Calculated properties

## Mg4Sn3 (No. 71), (110) slab, 7.9 Å film
r2SCAN+D3(BJ) results
remark: doubtful: it includes the strain energy of another functional's geometry
surface energy γ: 0.6 J/m2

## Pb5CdSe6 (No. 12), (010) slab, 12.8 Å film
MACE-MPA-0 (machine-learned potential) results
surface energy γ: 0.2 J/m2

## BaSrGe3 (Cmcm), (001) surface, 10.5 Å film
PET-OMAD-S (machine-learned potential) results
surface energy γ: 0.5 J/m2

## Ca2AlF8 (C2/m), (100) surface, 13.1 Å film
PET-MAD-S 1.6 (machine-learned potential) results
surface energy γ: 0.7 J/m2

## ScHf3C2S2 (No. 156), (11-20) slab, 6.7 Å film
DFT (r2SCAN) results
surface energy γ: 2.4 J/m2

## W5Mo (No. 123), (110) slab, 8.9 Å film
DFT (PBEsol) results
surface energy γ: 3.5 J/m2

## Cs3K2AuAs2 (No. 166), (11-20) slab, 14.9 Å film
r2SCAN+SOC results
remark: doubtful: it includes the strain energy of another functional's geometry
surface energy γ: 0.3 J/m2

## HgZn2Te3 (No. 44), (010) slab, 6.6 Å film
DFT (r2SCAN) results
surface energy γ: 0.3 J/m2

## MgSc3Ni2 (No. 123), (110) slab, 6.7 Å film
DFT-LDA results
remark: doubtful: it includes the strain energy of another functional's geometry
surface energy γ: 1.4 J/m2

## RhPd5 (Cmmm), (010) surface, 17.4 Å film
hybrid DFT (HSE06) results
remark: doubtful: it includes the strain energy of another functional's geometry
surface energy γ: 1.4 J/m2

## Ag3Cu (No. 123), (110) slab, 8.0 Å film
DFT (r2SCAN) results
surface energy γ: 1.1 J/m2

## KCuO2 (potassium cuprate(III)) (No. 63), (100) slab, 11.2 Å film
r2SCAN+D3(BJ)-ATM results
surface energy γ: 0.4 J/m2

## Pd3Au2AgSn6 (No. 12), (100) slab, 13.2 Å film
DFT (r2SCAN) results
surface energy γ: 0.9 J/m2

## CaMnRhP2 (No. 119), (100) slab, 3.9 Å film
DFT (r2SCAN) results
remark: doubtful: it includes the strain energy of another functional's geometry
surface energy γ: 1.1 J/m2

## BaCuSb (P63/mmc), (11-20) surface, 6.8 Å film
PET-OMat-S (machine-learned potential) results
surface energy γ: 0.6 J/m2

## ZrTiGe (No. 139), (001) slab, 7.4 Å film
DFT (PBEsol) results
surface energy γ: 1.9 J/m2

## SrO2 (strontium dioxide) (No. 71), (010) slab, 10.9 Å film
DFT (r2SCAN) results
surface energy γ: 0.9 J/m2

## CsCuF3 (No. 127), (101) slab, 11.7 Å film
DFT (PBEsol) results
remark: doubtful
surface energy γ: 0.3 J/m2

## gamma-CuTi-type TiAg, (101) slab, 13.5 Å film
HISS results
remark: doubtful: it includes the strain energy of another functional's geometry
surface energy γ: 1.9 J/m2

## YAsSe (No. 62), (010) slab, 3.9 Å film
vdW-DF results
remark: doubtful: it includes the strain energy of another functional's geometry
surface energy γ: 0.4 J/m2

## ZrTiMo2C4 (C2/m), (010) surface, 4.6 Å film
SevenNet-l3i5 (machine-learned potential) results
surface energy γ: 2.7 J/m2

## Ca2Ag (No. 139), (100) slab, 7.3 Å film
HISS results
remark: doubtful: it includes the strain energy of another functional's geometry
surface energy γ: 0.7 J/m2

## Hf2Ir (I4/mmm), (100) surface, 4.9 Å film
DFT (r2SCAN) results
surface energy γ: 2.7 J/m2

## In2SeS (No. 31), (100) slab, 10.1 Å film
hybrid DFT (HSE06) results
surface energy γ: 0.5 J/m2